r²SCAN ΔSCF on HSE06 geometries predicts that a Zr atom (bonded to 6 O at 2.04 to 2.31 Å; 2.5 Å from the defect's centre; 4.1 Å into the amorphous ZrO2 from the interface) at an O vacancy (charge +2; 5.6 Å into the amorphous ZrO2 from the interface) in a stack of a-ZrO2 on a-Al2O3 (remark: atoms' shifts narrowly missed their lab check; one small model of the interface; includes a wider rearrangement of the stack) has a core-level Zr 3d binding-energy shift (relative to the same atom without the defect) of 0.16 eV. PBEsol ΔSCF on HSE06 geometries gives a Zr atom (bonded to 7 O at 1.96 to 2.46 Å; 2.7 Å from the defect's centre; 0.9 Å into the amorphous ZrO2 from the interface) at an O vacancy (charge +2; 2.8 Å into the amorphous ZrO2 from the interface) in a stack of a-ZrO2 on a-SiO2 (remark: atoms' shifts narrowly missed their lab check; one small model of the interface; includes a wider rearrangement of the stack; atoms move off their sites) a core-level Zr 3d binding-energy shift (relative to the same atom without the defect) of 0.72 eV, an initial-state part of the Zr 3d shift (relative to the same atom without the defect) of 0.84 eV and a final-state (screening) part of the Zr 3d shift (relative to the same atom without the defect) of -0.12 eV. PBEsol ΔSCF on HSE06 geometries predicts that a Zr atom (bonded to 6 O at 1.96 to 2.43 Å; 2.6 Å from the defect's centre; 1.5 Å into the orthorhombic Hf0.5Zr0.5O2 from the interface) at an O vacancy with added 2 H (charge +4; 0.4 Å into the amorphous SiO2 from the interface) in a stack of o-Hf0.5Zr0.5O2(100) on a-SiO2 (remark: atoms' shifts narrowly missed their lab check; one small model of the interface; the alloy is an ordered stand-in; the passivant doesn't stay bonded at the defect; a final state kept from drawing electrons into an empty level) has a core-level Zr 3d binding-energy shift (relative to the mean line inside the orthorhombic Hf0.5Zr0.5O2 without the defect) of 1.46 eV, an initial-state part of the Zr 3d shift (relative to the mean line inside the orthorhombic Hf0.5Zr0.5O2 without the defect) of 1.48 eV and a final-state (screening) part of the Zr 3d shift (relative to the mean line inside the orthorhombic Hf0.5Zr0.5O2 without the defect) of -0.02 eV. HSE06 ΔSCF on r²SCAN geometries gives the Zr_{Hf}-Mg_{Hf} associate in m-hafnium oxide (charge 0, atom: Zr with 7 O at 2.04 to 2.27 Å, part of the defect) (remark: such values missed their lab check, which had only other elements) a core-level Zr 3d binding-energy shift (relative to Zr on Hf's site at charge 0) of 0.07 eV. PBEsol ΔSCF on r²SCAN geometries gives the Zr_{La}-N_{O} associate in A-lanthanum oxide (charge -2, on the O site with 6 La at 2.73 Å, atom: Zr with 1 N at 2.09 Å and 4 O at 2.09 to 2.41 Å, part of the defect) (remark: such values missed their lab check, which had only other elements) a core-level Zr 3d binding-energy shift (relative to Zr on La's site at charge +1) of -2.14 eV.